monoclinic HfO2 [P21/c], (001) surface, 13.2 Å film by SevenNet-l3i5 (machine-learned potential) → surface energy 1.3 J m-2
MoGeSi [I4mm], (110) surface, 11.5 Å thin film by BLYP (remark: doubtful: it includes the strain energy of another functional's geometry) → surface energy 1.2 J m-2